When the etch step (*N)2SiF2 + HF(g) + NH3(g) → (*N)SiF3 + *NH + NH3(g) (HF breaking the Si-N back bond, with NH3 as the proton's relay; once the site has reacted with 1 HF) on F/NH-terminated a-Si$_3$N$_4$ (4.3 F/nm², 4.3 NH/nm²) (at the Si atom initially bonded to two F (1.58, 1.58 Å) and two N (1.72, 1.74 Å), 1.72 Å bond cleaved, 1.16 nm² surface cell) is calculated with RPBE//r2SCAN+rVV10 (remark: not checked against measurements; its edge-sharing tetrahedra may be unusually reactive; one patch of a glass that a learned potential made; one site of one small amorphous model; the surface is metastable, as it has a lower form), the reaction energy (from the separated reactants to the separated products) is -0.69 eV and the reaction energy (from the separated reactants to the adsorbed products, before desorption) is -0.83 eV. When the carbon-depositing step CHC* → CH* + C* on the (211) face of iridium is calculated with r2SCAN+rVV10//rev-vdW-DF2 (remark: not checked against measurements), the reaction energy (each species adsorbed separately) is 0.16 eV. When the reaction cyclo[CCCHCHCHCH]* → CCHCHCHCHC* on Si-terminated Mo3Si(110) is calculated with r2SCAN+rVV10//rev-vdW-DF2 (remark: not checked against measurements), the reaction energy (each species adsorbed separately) is 0.36 eV. When the reaction MoO(CH3)Cl3* + H* → MoOCl3* + CH4* on Mo(321) is calculated with RPBE//rev-vdW-DF2 (remark: this method puts whole depositions too far uphill), the reaction energy (each species adsorbed separately) is -0.36 eV. We ran optB88-vdW//r2SCAN+rVV10 on the reaction O-H* + Hf(NMe2)4 → O-Hf(NMe2)3* + HNMe2 (Hf(NMe2)4 = tetrakis(dimethylamido)hafnium) at a full inhibitor layer of methoxytrimethylsilane (bound by SiMe3(OMe) + H* → SiC3H9* + CH4O; 2.5 per nm²), less one molecule per cell, on amorphous HfO2 with 6.7 OH per nm² (1.19 nm² cell) (remark: not checked against measurements; one patch of a glass that a learned potential made) and found that its reaction energy (from the separated reactants to the adsorbed products) is -1.72 eV and its reaction energy (from the separated reactants to the separated products) is -1.54 eV. We ran rev-vdW-DF2 on H loss from cyclo[CH(O)CH$_2$CH$_2$CHCHCH]* to the surface, giving cyclo[CH(O)CH$_2$CHCHCHCH]* + H*, on Ru(10-15) (remark: not checked against measurements) and found that its reaction energy (each species adsorbed separately) is -0.49 eV. When the reaction Al-N + H2O → Al-OH + H-N of one molecule with one Al-N bond in amorphous Al3O3N (mean over 3 typical bonds) is calculated with PBE0-D3(BJ) on r2SCAN+rVV10 geometries (remark: the same calculation in r2SCAN+rVV10 missed its lab check on reaction energies; a learned potential made the glass; the search is unsure in glasses with a metal; many such bonds gave no path; at some sites the attacked bond doesn't fully break), the reaction energy (from the free gas and the empty glass, negative if favourable) is 0.38 eV. We ran optB88-vdW//r2SCAN+rVV10 on the reaction aniline → C6H6N* + H* (by C-H scission) on bare NiAl(110) (0.92 nm² cell) (remark: not checked against measurements) and found that its reaction energy (from the separated reactants to the adsorbed products) is -0.44 eV. When the reaction Rh(cyclo[CCHCHCHCH])(C2H4)2* → Rh(C2H4)2* + cyclo[CCHCHCHCH]* on Rh(111) is calculated with optB88-vdW//rev-vdW-DF2 (remark: this method puts whole depositions too far uphill), the reaction energy (each species adsorbed separately) is 0.51 eV. When the reaction ring-C6* → chain-C6* on Al-terminated γ-TiAl(110) (chain-C6: a chain of bare carbon atoms, ring-C6: a ring of bare carbon atoms) is calculated with rev-vdW-DF2 (remark: not checked against measurements; the surface itself rearranges), the reaction energy (each species adsorbed separately) is -1.87 eV. When SiBr$_3$N(CH$_3$)$_2$(a) → SiBr$_2$N(CH$_3$)$_2$(a) + Br(a) on the Si-terminated (10-12) face of TaSi$_2$ is calculated with RPBE//rev-vdW-DF2 (remark: not checked against measurements), the reaction energy (each species adsorbed separately) is -1.21 eV. We ran HSE06-D3(BJ)//r2SCAN+rVV10 on the reaction O-H* + Si2Cl6 → O-Si(SiCl3)Cl2* + HCl on methylated amorphous SiO$_2$ with 2.8 Si-CH$_3$/nm² and 1.4 OH/nm² (model of SiOCH) (slab cell with a surface area of 1.45 nm²) (remark: not checked against measurements; one patch of a glass that a learned potential made; the slab may have a lower form) and found that its reaction energy (from the separated reactants to the adsorbed products) is -0.89 eV, its reaction energy (from the separated reactants to the separated products) is -0.75 eV and its desorption energy of the gaseous product is 0.14 eV. We ran RPBE//rev-vdW-DF2 on Ir(CO)* → Ir* + CO* on the Al/Ir-terminated (110) surface of IrAl (remark: this method puts whole depositions too far uphill) and found that its reaction energy (each species adsorbed separately) is 0.21 eV. We ran ωB97M-V//r2SCAN+rVV10 on the ligand transfer F* + Hhfac → hfac* + HF, which hands hfac to a top In atom (originally bonded to 3 O and 3 F) on fluorinated bixbyite In2O3(111), with 3.4 F per nm² (1.78 nm² cell) (remark: not checked against measurements; the ligand ends on another atom) and found that its reaction energy (from the separated reactants to the separated products) is -0.49 eV. When the reaction [C4H12NSi]* + Ru(tmm)(CO)3 → [C4H12NSi]Ru(tmm)(CO)2* + CO (Ru(tmm)(CO)3 = tricarbonyl(trimethylenemethane)ruthenium) at a full inhibitor layer of bis(dimethylamino)dimethylsilane (bound by SiMe2(NMe2)2 + H* → SiC4H12N* + C2H7N; 1.9 per nm²), less one molecule per cell, on disordered RuO2 layer on Ru(0001), with 3.8 OH per nm² (a model of ruthenium's native oxide) (1.57 nm² cell) is calculated with optB88-vdW//r2SCAN+rVV10 (remark: not checked against measurements; its electronic state is in doubt; one patch of a glass that a learned potential made; the separated products may be too high), the reaction energy (from the separated reactants to the separated products) is 0.94 eV. We ran r2SCAN+rVV10//rev-vdW-DF2 on SiF(CH$_3$)$_3$* → Si(CH$_3$)$_3$* + F* on W(110) (remark: not checked against measurements) and found that its reaction energy (each species adsorbed separately) is -0.67 eV. When the etch step (*Si)GeCl3 → *SiCl + GeCl2(g) (GeCl2 leaving) on Si(111), with one H on each top Si atom (1.15 nm² cell) is calculated with rev-vdW-DF2//r2SCAN+rVV10 (remark: not checked against measurements), the reaction energy (to the adsorbed products, before desorption) is 0.21 eV. When bond scission in CHNH$_2$* yielding CNH$_2$* + H* on hexagonal MoSi$_2$(10-11) terminated by Si atoms is calculated with r2SCAN+rVV10//rev-vdW-DF2 (remark: not checked against measurements), the reaction energy (each species adsorbed separately) is 0.06 eV. We ran RPBE//rev-vdW-DF2 on CH$_3$CHCH$_2$* → CH$_2$CHCH$_2$* + H* on Co(0001) (remark: not checked against measurements) and found that its reaction energy (each species adsorbed separately) is -0.04 eV. When BN* → B* + N* on Al/Co-terminated CoAl(110) is calculated with r2SCAN+rVV10//rev-vdW-DF2 (remark: not checked against measurements; the slab's lower magnetic state isn't used), the reaction energy (each species adsorbed separately) is 0.00 eV. When the reaction SiH2Cl* → SiHCl* + H* on Ru/Si-terminated CsCl-type RuSi(110) is calculated with rev-vdW-DF2 (remark: not checked against measurements), the reaction energy (each species adsorbed separately) is 0.22 eV. We ran rev-vdW-DF2 on the scission of surface-bound PF into adsorbed F and P on the Si-terminated (011) plane of PtSi (Miller indices referred to axes with b < a < c) (remark: not checked against measurements) and found that its reaction energy (each species adsorbed separately) is -1.31 eV. When the reaction Ta(HN(CH3)2)(N(CH3)2)3(NH)* → Ta(N(CH3)2)3(NH)* + HN(CH3)2* on N-terminated ε-TaN(10-11) is calculated with RPBE//rev-vdW-DF2 (remark: this method puts whole depositions too far uphill), the reaction energy (each species adsorbed separately) is -2.61 eV. When dissociation of adsorbed SiH$_3$OC(CH$_3$)(CHC(CH$_3$)(O)) into adsorbed acetylacetonate (acac) and adsorbed SiH$_3$ on the Co/Si-terminated (100) surface of CoSi (acac: acetylacetonate) is calculated with optB88-vdW//rev-vdW-DF2 (remark: not checked against measurements; a lower, chelated state may have been missed), the reaction energy (each species adsorbed separately) is 0.27 eV. When the ligand transfer Cl* + H(Me2amd) → Me2amd* + HCl (Me2amd = N,N'-dimethylacetamidinate), which hands Me2amd to a top Cu atom (originally bonded to 4 Cl) on CuCl$_2$(001) surface (A = 1.67 nm² per surface cell) is calculated with HSE06-D3(BJ)//r2SCAN+rVV10 (remark: not checked against measurements; a lower magnetic state may exist; a surface atom is also pulled from its site; its electronic state is in doubt; the product has a lower form), the reaction energy (from the separated reactants to the separated products) is 1.94 eV and the desorption energy of the gaseous product is 0.06 eV. We ran ωB97M-V//r2SCAN+rVV10 on the reaction O-H* + Ru(EtCp)2 → O-Ru(EtCp)* + EtCpH (Ru(EtCp)2 = bis(ethylcyclopentadienyl)ruthenium) on hydroxylated monoclinic ZrO2(-111), with 4.5 bridging OH per nm² (1.33 nm² cell) (remark: not checked against measurements) and found that its reaction energy (from the separated reactants to the adsorbed products) is 0.39 eV, its reaction energy (from the separated reactants to the separated products) is 2.15 eV, its reaction energy (from the separated reactants to the separated products, with the surface annealed) is 1.31 eV and its desorption energy of the gaseous product is 1.76 eV. We ran RPBE//rev-vdW-DF2 on Mo(NH$_2$)Br$_2$* → MoBr$_2$* + NH$_2$* on the Mo/N-terminated β-Mo$_2$N(001) surface (remark: this method puts whole depositions too far uphill) and found that its reaction energy (each species adsorbed separately) is -0.14 eV. We ran rev-vdW-DF2//r2SCAN+rVV10 on the reaction HfCp(NMe2)3 → Hf(C5H5)(NMe2)2* + NMe2* (HfCp(NMe2)3 = (cyclopentadienyl)tris(dimethylamido)hafnium) on a-Ta$_2$O$_5$ slab with 4.7 surface OH per nm² (slab cell with a surface area of 1.27 nm²) (remark: not checked against measurements; one patch of a glass that a learned potential made; the slab has a lower form) and found that its reaction energy (from the separated reactants to the adsorbed products) is -1.74 eV. When the reaction SiBr* + H* → HBr* + Si* on Si-terminated TiSi(210) (axes b < c < a) is calculated with rev-vdW-DF2 (remark: not checked against measurements), the reaction energy (each species adsorbed separately) is 1.03 eV. When the reaction Cu(P(CH3)3)(acac)* + H* → Cu(P(CH3)3)* + Hacac* on Cu(111) (Hacac: acetylacetone (enol), acac: acetylacetonate) is calculated with RPBE//rev-vdW-DF2 (remark: this method puts whole depositions too far uphill), the reaction energy (each species adsorbed separately) is -0.36 eV. When HCHO(a) → HCO(a) + H(a) on the Si-terminated (10-12) face of NbSi$_2$ is calculated with RPBE//rev-vdW-DF2 (remark: not checked against measurements; the surface itself rearranges), the reaction energy (each species adsorbed separately) is 0.33 eV. We ran rev-vdW-DF2 on the reaction CH3OH* → CH3O* + H* on Al/Sc-terminated Al3Sc(111) (remark: not checked against measurements) and found that its reaction energy (each species adsorbed separately) is -1.29 eV.